Computed values

We ran r²SCAN+rVV10//rev-vdW-DF2 on AlH(CH3)F* → Al(CH3)F* + H* on the Al-terminated Al3Ta(110) surface (remark: this method puts whole depositions too far uphill) and found that its reaction energy (each species adsorbed separately) is 0.71 eV.

We ran optB88-vdW//r²SCAN+rVV10 on the reaction GaMe3 → GaMe2* + Me* (GaMe3 = trimethylgallium) on a-Al2O3 with a surface OH coverage of 7.2 per nm² (A = 1.11 nm² per cell) (remark: not checked against measurements; one patch of a glass that a learned potential made; other bonds change too; the slab has a lower form) and found that its reaction energy (from the separated reactants to the adsorbed products) is -0.63 eV.

When the loss of one H atom from adsorbed HCOOH to the Mo(110) surface, leaving HCOO* and H*, at a fluorine precoverage of 7.1 atoms per nm² (in-plane cell area 1.12 nm²) is calculated with RPBE//rev-vdW-DF2 (remark: not checked against measurements; the layer rearranges into a higher form than its reference, and a lower one may exist), the reaction energy (each species adsorbed separately) is -0.74 eV.

When the surface reaction CH3N(CH3)CH2C(CH3)(O)O_ads → CH3N(CH2)CH2C(CH3)(O)O_ads + H_ads on single-crystal Cu(111) is calculated with optB88-vdW//rev-vdW-DF2 (remark: not checked against measurements), the reaction energy (each species adsorbed separately) is 0.70 eV.

We ran RPBE//rev-vdW-DF2 on formation of cyclo[CCH(O)CHCHCHCH]* and H* from cyclo[CH(O)CHCHCHCHCH]* on the Ru(10-11) facet (remark: not checked against measurements) and found that its reaction energy (each species adsorbed separately) is 0.09 eV.

We ran ωB97M-V//r²SCAN+rVV10 on the reaction Ru(cymene)(chd) → Ru(cymene)* + chd (with further changes of bonds; Ru(cymene)(chd) = (1,3-cyclohexadiene)(p-cymene)ruthenium) on a-SiO2 with a surface OH coverage of 4.1 per nm² (A = 1.45 nm² per cell) (remark: not checked against measurements; one patch of a glass that a learned potential made; other bonds change too; the slab has a lower form) and found that its reaction energy (from the separated reactants to the separated products) is 0.81 eV.

We ran RPBE//rev-vdW-DF2 on the reaction Al(C2H5)2* → Al(C2H5)* + C2H5* on Al/Sc-terminated Al3Sc(111) (remark: this method puts whole depositions too far uphill) and found that its reaction energy (each species adsorbed separately) is 0.06 eV.

We ran RPBE//rev-vdW-DF2 on the reaction AlI2* + CoCl2* → AlClI2* + CoCl* on Al/Co-terminated CoAl(110) (remark: this method puts whole depositions too far uphill; a bond is so stretched that an adsorbate may be little more than its pieces; an adsorbate has partly split; the program warned about an electronic state) and found that its reaction energy (each species adsorbed separately) is -0.92 eV.

We ran rev-vdW-DF2//r²SCAN+rVV10 on the reaction Si2H5* → SiH2* + SiH3* (decomposition of an adsorbed fragment; the group's SiH3 moves to a surface Si atom that is three or more bonds from its site, and its Si atom bonds to a surface Si atom that is two bonds from its site) at the two atoms of one dimer (Si-Si2H5 and Si-H) on otherwise clean Si(001)-(2×1) surface (A = 2.36 nm² per surface cell) (remark: not checked against measurements) and found that its reaction energy (to the product, at the best site found) is -0.82 eV.

We ran rev-vdW-DF2 on the reaction SiF3I* → SiF2I* + F* on Si-terminated TaSi2(10-12) (remark: not checked against measurements) and found that its reaction energy (each species adsorbed separately) is -0.63 eV.

When the reaction O-[C6H11]* + HfCp(NMe2)3 → O-Hf(C5H5)(NMe2)2* + [C6H11]NMe2 (HfCp(NMe2)3 = (cyclopentadienyl)tris(dimethylamido)hafnium) at a full inhibitor layer of 3-hexyne (bound by hexyne + H* → C6H11*; 2.5 per nm²) on a-HfO2 with a surface OH coverage of 6.7 per nm² (A = 1.19 nm² per cell) is calculated with optB88-vdW//r²SCAN+rVV10 (remark: not checked against measurements; one patch of a glass that a learned potential made; the separated products may be too high), the reaction energy (from the separated reactants to the separated products) is -0.25 eV.

We ran RPBE//rev-vdW-DF2 on the reaction AlHBr(a) → AlH(a) + Br(a) on Al-terminated γ-TiAl(110) (remark: this method puts whole depositions too far uphill) and found that its reaction energy (each species adsorbed separately) is 0.21 eV.

We ran optB88-vdW//rev-vdW-DF2 on the reaction TiCp(NH)Cl* → Ti(HCl)CpN* on N/Ti-terminated TiN(100) (remark: this method puts whole depositions too far uphill) and found that its reaction energy (each species adsorbed separately) is 6.48 eV.

We ran rev-vdW-DF2//r²SCAN+rVV10 on the reaction Mo(CO)6 → MoC6O6(NH2)* (in which the surface's Si-N bond parts, with what it took from the surface in brackets) at a full inhibitor layer of butanal (bound by butanal → C4H8O*; 0.9 per nm²) on a-Si3N4 surface bearing 4.3 NH2 groups and 4.3 NH groups per nm² (A = 1.16 nm² per cell) (remark: not checked against measurements; its edge-sharing tetrahedra may be unusually reactive; one patch of a glass that a learned potential made; the slab has a lower form) and found that its reaction energy (from the separated reactants to the adsorbed products) is -0.37 eV.

When the reaction AlH3F* → AlH2F* + H* on W(110) is calculated with rev-vdW-DF2 (remark: this method puts whole depositions too far uphill), the reaction energy (each species adsorbed separately) is -0.21 eV.

We ran RPBE//r²SCAN+rVV10 on the reaction H* + H* → H2(g) (recombinative desorption) at an atom of a step's edge and a top atom bonded to it (C-H and Si-H) on hydrogen-terminated 4H-SiC (0001) with bilayer-height steps (A = 2.62 nm² per surface cell) (remark: not checked against measurements) and found that its reaction energy (to the separated products) is 2.64 eV, its reaction energy (to the adsorbed products, before desorption) is 2.69 eV and its desorption energy of the gaseous product is -0.06 eV.

When OSiO* → SiO* + O* on the Al-terminated RuAl(100) surface is calculated with optB88-vdW//rev-vdW-DF2 (remark: not checked against measurements), the reaction energy (each species adsorbed separately) is 0.96 eV.

When the surface reaction H2O_ads + Br_ads → HBr_ads + OH_ads on Si-terminated Mo3Si(110) is calculated with RPBE//rev-vdW-DF2 (remark: not checked against measurements), the reaction energy (each species adsorbed separately) is 0.62 eV.

We ran rev-vdW-DF2 on the reaction AlH2(hfac)* → AlH2* + hfac* on Rh(111) (hfac: hexafluoroacetylacetonate) (remark: this method puts whole depositions too far uphill; a bond is so stretched that an adsorbate may be little more than its pieces) and found that its reaction energy (each species adsorbed separately) is 0.69 eV.

We ran RPBE//rev-vdW-DF2 on the step c-[CH(SiH2)CHCHCHCH](ad) → c-[CH(SiH)CHCHCHCH](ad) + H(ad) on the Si-terminated (011) facet of IrSi (b < a < c) (remark: not checked against measurements) and found that its reaction energy (each species adsorbed separately) is -0.04 eV.

We ran r²SCAN on r²SCAN+rVV10 geometries on the reaction Si-O + HBr → Si-Br + H-O of one molecule with one Si-O bond in P2O5-SiO2 glass with an atomic ratio Si:P of 8:1 (model composition Si32P4O74) (mean from a sample of 3 typical bonds) (remark: the same calculation in r2SCAN+rVV10 missed its lab check on reaction energies; the glass is a bond-switching model; at some sites the attacked bond doesn't fully break) and found that its reaction energy (from the free gas and the empty glass, negative if favourable) is 1.41 eV.

We ran rev-vdW-DF2 on the reaction SiFI3* → SiI3* + F* on Si-terminated tetragonal WSi2(112) (remark: not checked against measurements) and found that its reaction energy (each species adsorbed separately) is -1.45 eV.

When the reaction Ru(C6H6)(chd) → Ru(C6H6)* + chd (Ru(C6H6)(chd) = (benzene)(1,3-cyclohexadiene)ruthenium) on AlN(0001) with 75% of the surface Al atoms bearing NH2 and 25% bearing NH3 (A = 1.00 nm² per cell) is calculated with HSE06-D3(BJ)//r²SCAN+rVV10 (remark: not checked against measurements; the polar slab has an unscreened field), the reaction energy (from the separated reactants to the adsorbed products) is 1.44 eV, the reaction energy (from the separated reactants to the separated products) is 2.13 eV and the desorption energy of the gaseous product is 0.69 eV.

When the reaction N-H* + Ru(tmm)(CO)3 → N-Ru(CO)3(tmm·H)* (Ru(tmm)(CO)3 = tricarbonyl(trimethylenemethane)ruthenium) on a-Si2N2O with mixed termination (1.7 NH2 + 3.4 OH + 3.4 NH per nm²) (A = 1.18 nm² per cell) is calculated with ωB97M-V//r²SCAN+rVV10 (remark: not checked against measurements; its edge-sharing tetrahedra may be unusually reactive; one patch of a glass that a learned potential made; the slab has a lower form), the reaction energy (from the separated reactants to the adsorbed products) is 0.11 eV.

We ran optB88-vdW//r²SCAN+rVV10 on the reaction C4H12NOSi* + H* → C4H13NOSi at a full inhibitor layer of bis(dimethylamino)dimethylsilane (bound by SiMe2(NMe2)2 + H* → SiC4H12N* + C2H7N; 1.4 per nm²) on OH-covered Cu2O(100) (5.6 bridging OH per nm²), a model for native Cu oxide (A = 1.43 nm² per cell) (remark: r2SCAN+rVV10 missed its lab check on layers' densities and losses) and found that its reaction energy (to the adsorbed products) is 1.93 eV.

When *Ir(CH2CHCH2)(CO)3 + *O → *Ir(CO)3 + *CH2CH(CH2)O on Ir(111) is calculated with rev-vdW-DF2 (remark: this method puts whole depositions too far uphill; a bond is so stretched that an adsorbate may be little more than its pieces; a ligand is bound by another atom than usual), the reaction energy (each species adsorbed separately) is -0.04 eV.

When the reaction cyclo[CH(SiCl2)CHCHCHCH]* → (Cp)* + SiCl2* on Si-terminated C54-TiSi2(111) is calculated with RPBE//rev-vdW-DF2 (remark: not checked against measurements; the surface itself rearranges), the reaction energy (each species adsorbed separately) is -0.21 eV.

When the reaction Ta(NH3)Br5* → Ta(NH3)Br4* + Br* on N-terminated ε-TaN(10-11) is calculated with RPBE//rev-vdW-DF2 (remark: this method puts whole depositions too far uphill), the reaction energy (each species adsorbed separately) is -3.07 eV.

We ran optB88-vdW//rev-vdW-DF2 on the reaction SiI2N(CH3)2* → SiIN(CH3)2* + I* on Si-terminated tetragonal MoSi2(112) (remark: not checked against measurements) and found that its reaction energy (each species adsorbed separately) is -0.28 eV.

We ran PBE0-D3(BJ) on r²SCAN+rVV10 geometries on the reaction Si-O + H2O → Si-OH + H-O of one molecule with one Si-O bond in amorphous SiOCN with 11 at.% H (Si40O40N18C10H14 model) (one typical site, d(Si–O) = 1.66 Å, ∠Si–O–Si = 120°, attacked Si coordination 2 O + 1 N + 1 C, leaving O coordination 2 Si) (remark: the same calculation in r2SCAN+rVV10 missed its lab check on reaction energies; the glass is a bond-switching model; the attacked bond doesn't fully break) and found that its reaction energy (from the free gas and the empty glass, negative if favourable) is 1.06 eV.

We ran rev-vdW-DF2 on r²SCAN+rVV10 geometries on the reaction Si-CH3 + NH3 → Si-NH2 + CH4 of one molecule with one Si-CH3 bond in methylated silica glass (SiCOH) with three Si atoms per methyl group (simulation cell Si30C10O55H30) (one site picked for a low-lying TS, d(Si–C) = 1.83 Å, attacked Si bound to 3 O + 1 C, leaving C to 3 H + 1 Si, ∠Si–C–X = 110°, 111°, 112°) (remark: the same calculation in r2SCAN+rVV10 missed its lab check on reaction energies; the glass is a bond-switching model) and found that its reaction energy (from the free gas and the empty glass, with the by-product removed to the gas, negative if favourable) is -0.73 eV.

When the surface dissociation step CH2OH* + * → CHOH* + H* on Al/Ni-terminated NiAl(110) is calculated with RPBE//rev-vdW-DF2 (remark: not checked against measurements), the reaction energy (each species adsorbed separately) is 0.47 eV.